{"formula": "InBP2", "sg": "P-4m2", "xc": "PET-OMAD-S (machine-learned potential)", "remark": "doubtful: the cell and its end members may not have kept one structure", "energy of mixing from InP and BP in the F-43m structure [meV/atom]": 351.8}
{"formula": "In3BP4", "sg": "P-43m", "xc": "PBE", "energy of mixing from InP and BP in the F-43m structure [meV/atom]": 213.4}